DFT results

Crystal, Case, Method, Remark, Net Pt growth per cycle (300 °C) [atoms/nm²], Net Si growth per cycle (300 °C) [atoms/nm²], Net Pt growth per cycle (400 °C) [atoms/nm²], Net Si growth per cycle (400 °C) [atoms/nm²]
"thermal ALD of PtSi on Si-terminated PtSi(011) (axes b < a < c) from PtF6, then SiH4, then H2", "doses: 10 Pa for 2 s then 100 Pa for 10 s then 100 Pa for 10 s, with 5 s purges", a mean-field microkinetic model on r²SCAN+rVV10//rev-vdW-DF2 (worse than guessing on published processes), "this model missed its lab check; some by-products' volatility is assumed; saturation is unsure, as dense layers rebuild the surface; self-limited growth; the amount may depend on the film's assumed reach", 4.3, 4.3, 9.6, 9.6